{"compound": "amorphous Hf90Al10 oxynitride with 50% N", "method": "r2SCAN+rVV10", "remark": "a learned potential made the glass", "vibrational specific heat (harmonic, T = 500 K) [J g⁻¹ K⁻¹]": 0.303, "vibrational specific heat (harmonic, T = 600 K) [J g⁻¹ K⁻¹]": 0.314}